{"compound": "SnSi4C3Ge2", "space_group": "Imm2", "system": "nanosheet, 1L", "method": "MACE-MPA-0 (machine-learned potential)", "remark": "doubtful: it includes the strain energy of another functional's geometry", "E_form [eV/atom]": 0.22}
{"compound": "Cu2HgGeS3Se", "space_group": "Cm", "method": "MACE-MPA-0 (machine-learned potential)", "E_form [eV/atom]": -0.28}
{"compound": "Hg2SeS", "space_group": "P21/m", "method": "PET-OMat-S+D3(BJ) (machine-learned potential)", "E_form [eV/atom]": -0.16}
{"compound": "WPd5Cu4", "space_group": "P4/mmm", "method": "r2SCAN meta-GGA", "E_form [eV/atom]": -0.08}
{"compound": "Fe6SiGe2", "space_group": "P-62m", "method": "DFT (PBEsol)", "E_form [eV/atom]": -0.23}
{"compound": "MgSn5", "space_group": "P-62m", "method": "rev-vdW-DF2", "remark": "doubtful: it includes the strain energy of another functional's geometry", "E_form [eV/atom]": 0.10}
{"compound": "TaNbWMo", "space_group": "P4mm", "method": "vdW-DF-C09", "remark": "doubtful: it includes the strain energy of another functional's geometry", "E_form [eV/atom]": -0.12}
{"compound": "KTiS2", "space_group": "R3m", "method": "DFT (PBEsol)", "E_form [eV/atom]": -1.42}